Q: What does r²SCAN+rVV10 give for a full inhibitor layer of benzenethiol (bound by PhSH → C6H5S* + ½ H2) on bare Ru(0001) (1.57 nm² cell, 1.9 molecules per nm²)?
A: The work function (WF) is 3.79 eV.

Q: What does r²SCAN+rVV10 give for an inhibitor layer of 2,2,6,6-tetramethyl-3,5-heptanedione (enol) (bound by Hthd → C11H19O2* + ½ H2) on bare TiN(100) (1.78 nm² cell, 0.6 molecules per nm²)?
A: The work function (WF) is 2.74 eV.